Calculations on a Nb atom occupying a Hf lattice site in Hf2MnPd9 [P4/mmm] (1 in 4) with r2SCAN yield an a of 3.958 Å, a unit cell dimension c of 11.81 Å, an average bond length at the dopant site (12 nearest neighbors) of 2.777 Å and a volumetric strain based on volume per atom of -0.546 %.